Cs4ZnSb2 (space group R-3m); DD-RSH-CAM; calculated minimum direct band gap: 2.053 eV
Ag8SF6 (space group R-3), +1% biaxial strain in the (10-10) plane; HSE06; calculated minimum direct band gap: 1.298 eV